Simulation summary

short-circuited TiN(111)/wz-Al0.67Sc0.33N(0001)/TiN(111) heterostructure with each electrode terminated by its Ti plane, 8 cation planes thick, ordered alloy with zigzag chains of the rarer cation, rock-salt TiN strained to fit the film, abrupt single-domain model, with Hf in place of all the outermost cations at its top interface, polarized away from the top interface by PBEsol on r2SCAN+rVV10 geometries (remark: not checked against measurements; the electrode is strained by up to 5.6%) => top-interface CBO shift from the stoichiometric-interface value 0.00 eV
polar Pca2_1 ZrO2(001) slab between the (110) faces of two tungsten electrodes shorted together, 8 cation planes, bcc W electrodes strained to the film, abrupt interfaces, single domain, P relative to cubic fluorite, top interface with 1/2 O removed and 1/2 N added per outermost cation, P pointing toward the top interface by r2SCAN+rVV10 (remark: not checked against measurements) => top-interface CBO shift from the stoichiometric-interface value -0.58 eV
polar Pca2_1 Hf0.5Zr0.5O2(001) slab between the (110) faces of two molybdenum electrodes shorted together, 8 cation planes thick, ordered alloy, bcc Mo strained to fit the film, abrupt single-domain model, polarization counted from cubic fluorite, with W in place of all the outermost cations and 1 O added for each outermost cation at its top interface, polarized away from the top interface by LDA on r2SCAN+rVV10 geometries (remark: not checked against measurements; the film became distorted at an interface) => top-interface CBO shift from the stoichiometric-interface value 0.80 eV
a shorted capacitor of tetragonal (P4mm) BaTiO3 (001) between Pt(001) electrodes, 17 cation planes thick, ending in TiO2, fcc Pt strained to fit the film, abrupt single-domain model, with Sn in place of all the outermost cations at its top interface, polarized toward the top interface by r2SCAN+rVV10 (remark: not checked against measurements; carriers spilled into the film in r2SCAN+rVV10, so barriers and fields reflect a pinned band edge, not the interface in the reference capacitor) => top-interface CBO shift from the stoichiometric-interface value 1.93 eV
polar Pca2_1 Hf0.5Zr0.5O2(001) slab between the (110) faces of two tungsten electrodes shorted together, 8 cation planes thick, ordered alloy, bcc W strained to fit the film, abrupt single-domain model, polarization counted from cubic fluorite, with 1 O added for each outermost cation at its top interface, polarized toward the top interface by LDA on r2SCAN+rVV10 geometries (remark: not checked against measurements) => top-interface CBO shift from the stoichiometric-interface value -0.52 eV
polar Pca2_1 ZrO2(111) slab between the (0001) faces of two ruthenium electrodes shorted together, 6 cation planes thick, hcp Ru strained to fit the film, abrupt single-domain model, polarization counted from cubic fluorite, with 1 O removed for each outermost cation at its top interface, polarized toward the top interface by RPBE on r2SCAN+rVV10 geometries (remark: not checked against measurements) => top-interface CBO shift from the stoichiometric-interface value -0.58 eV
wurtzite Al0.67Sc0.33N(0001) thin-film capacitor with its top and bottom Pt(111) electrodes shorted together, 8 cation planes thick, ordered alloy with zigzag chains of the rarer cation, fcc Pt strained to fit the film, single domain, with 1/3 O added for each outermost cation at its top interface, polarized toward the top interface by PBEsol on r2SCAN+rVV10 geometries (remark: not checked against measurements; an interface reacted) => top-interface CBO shift from the stoichiometric-interface value -1.17 eV
wurtzite Al0.67Sc0.33N(0001) thin-film capacitor with its top and bottom Mo(110) electrodes shorted together, 8 cation planes thick, ordered alloy with zigzag chains of the rarer cation, bcc Mo strained to fit the film, abrupt single-domain model, with Al in place of all the outermost cations at its top interface, polarized toward the top interface by r2SCAN+rVV10 (remark: not checked against measurements) => top-interface CBO shift from the stoichiometric-interface value -0.07 eV